* NH₂ adlayer on the Si/Ti-terminated C54-TiSi₂(131) surface (a < b < c), 1.11 nm² cell: rev-vdW-DF2 (remark: not checked against measurements; at best metastable in rev-vdW-DF2; lies above a mixture of thinner and denser layers in rev-vdW-DF2) average formation energy per adsorbed species at 13.6 per square nanometre, relative to NH₃ and H₂ in the gas phase -0.29 eV
* SiH on Mo(110), 1.12 nm² cell: optB88-vdW//rev-vdW-DF2 average formation energy per adsorbed species at 0.9 per square nanometre, relative to SiH₄ and H₂ in the gas phase -1.39 eV, average formation energy per adsorbed species at 2.7 per square nanometre, relative to SiH₄ and H₂ in the gas phase -1.43 eV, average formation energy per adsorbed species at 5.3 per square nanometre, relative to SiH₄ and H₂ in the gas phase -1.42 eV, average formation energy per adsorbed species at 8.0 per square nanometre, relative to SiH₄ and H₂ in the gas phase -1.39 eV, average formation energy per adsorbed species at 10.7 per square nanometre, relative to SiH₄ and H₂ in the gas phase -1.27 eV, average formation energy per adsorbed species at 12.5 per square nanometre, relative to SiH₄ and H₂ in the gas phase -1.10 eV
* NH₂ overlayer on CoSi₂(110) with both Co and Si exposed, 1.21 nm² cell: RPBE//rev-vdW-DF2 (remark: not checked against measurements; the surface itself rearranges; at best metastable in rev-vdW-DF2; a forced packing, past saturation) average formation energy per adsorbed species at 14.8 per square nanometre, relative to NH₃ and H₂ in the gas phase 0.60 eV
* atomic I overlayer on the Si-terminated (112) plane of MoSi₂ with tetragonal crystal structure, 1.24 nm² cell: rev-vdW-DF2 (remark: not checked against measurements; the surface itself rearranges) average formation energy per adsorbate with respect to I2 gas, 5.6 adsorbates/nm² -1.36 eV, average formation energy per adsorbate with respect to I2 gas, 6.5 adsorbates/nm² -1.27 eV, average formation energy per adsorbate with respect to I2 gas, 7.3 adsorbates/nm² -1.21 eV, average formation energy per adsorbate with respect to I2 gas, 8.1 adsorbates/nm² -1.09 eV, average formation energy per adsorbate with respect to I2 gas, 8.9 adsorbates/nm² -0.90 eV, average formation energy per adsorbate with respect to I2 gas, 9.7 adsorbates/nm² -0.76 eV
* an adlayer of Me-amd on Ru(10-11), 1.59 nm² cell, Me-amd: N,N'-dimethylacetamidinate: RPBE//rev-vdW-DF2 (remark: not checked against measurements; a forced packing, past saturation) mean formation energy per adsorbate at 4.4 per nm², referenced to CH₄(g), NH₃(g) and H₂(g) 6.53 eV
* Si-terminated NbSi₂(101̄2) with an adlayer of CN, 1.53 nm² cell: RPBE//rev-vdW-DF2 (remark: not checked against measurements; the surface itself rearranges; lies above a mixture of thinner and denser layers in rev-vdW-DF2) mean formation energy per adsorbate at 11.1 per nm², referenced to CH₄(g), NH₃(g) and H₂(g) 3.06 eV
* adlayer of atomic Cl on Ni-terminated δ-Ni₂Si(100) (axes b < a < c), 1.05 nm² cell: r2SCAN+rVV10//rev-vdW-DF2 (remark: not checked against measurements; the surface itself rearranges) average formation energy per adsorbate with respect to Cl₂ gas, 9.6 adsorbates/nm² -1.82 eV
* atomic chlorine overlayer on the rhodium (211) surface, 1.07 nm² cell: RPBE//rev-vdW-DF2 average formation energy per adsorbate with respect to Cl₂ gas, 0.9 adsorbates/nm² -2.11 eV, average formation energy per adsorbate with respect to Cl₂ gas, 3.7 adsorbates/nm² -1.90 eV, average formation energy per adsorbate with respect to Cl₂ gas, 5.6 adsorbates/nm² -1.72 eV, average formation energy per adsorbate with respect to Cl₂ gas, 7.5 adsorbates/nm² -1.51 eV, average formation energy per adsorbate with respect to Cl₂ gas, 9.4 adsorbates/nm² -1.25 eV
* (CH₃)₃CN* on Si-terminated tetragonal WSi₂(112), 1.66 nm² cell: RPBE//rev-vdW-DF2 (remark: not checked against measurements) mean formation energy per adsorbate at 0.6 per nm², referenced to CH₄(g), NH₃(g) and H₂(g) 3.63 eV, mean formation energy per adsorbate at 1.2 per nm², referenced to CH₄(g), NH₃(g) and H₂(g) 3.67 eV, mean formation energy per adsorbate at 1.8 per nm², referenced to CH₄(g), NH₃(g) and H₂(g) 3.77 eV, mean formation energy per adsorbate at 2.4 per nm², referenced to CH₄(g), NH₃(g) and H₂(g) 3.83 eV, mean formation energy per adsorbate at 4.2 per nm², referenced to CH₄(g), NH₃(g) and H₂(g) 4.84 eV
* adlayer of Cp on Ru/Si-terminated CsCl-type RuSi(110), 1.7 nm² cell: RPBE//rev-vdW-DF2 (remark: not checked against measurements) average formation energy per adsorbed species at 4.1 per square nanometre, relative to CH₄ and H₂ in the gas phase 7.47 eV, average formation energy per adsorbed species at 4.7 per square nanometre, relative to CH₄ and H₂ in the gas phase 7.78 eV
* adlayer of EtCp on Ni/Si-terminated NiSi(010) (axes b < a < c), 1.16 nm² cell: optB88-vdW//rev-vdW-DF2 (remark: not checked against measurements) average formation energy per adsorbed species at 0.9 per square nanometre, relative to CH₄ and H₂ in the gas phase 5.23 eV, average formation energy per adsorbed species at 1.7 per square nanometre, relative to CH₄ and H₂ in the gas phase 5.37 eV, average formation energy per adsorbed species at 2.6 per square nanometre, relative to CH₄ and H₂ in the gas phase 5.42 eV, average formation energy per adsorbed species at 3.5 per square nanometre, relative to CH₄ and H₂ in the gas phase 5.80 eV, average formation energy per adsorbed species at 4.3 per square nanometre, relative to CH₄ and H₂ in the gas phase 6.32 eV
* atomic phosphorus overlayer on the copper (111) surface, 0.9 nm² cell: r2SCAN+rVV10//rev-vdW-DF2 average formation energy per adsorbed species at 15.5 per square nanometre, relative to PH₃ and H₂ in the gas phase -0.52 eV
* atomic oxygen on the Si-terminated (011) face of RhSi with the MnP structure (lattice axes b < a < c), 1.58 nm² cell: r2SCAN+rVV10//rev-vdW-DF2 (remark: not checked against measurements; the surface itself rearranges; at best metastable in rev-vdW-DF2; may be far too high, as forms that rebuild the surface were set aside) average formation energy per adsorbate with respect to O₂ gas, 15.2 adsorbates/nm² -2.32 eV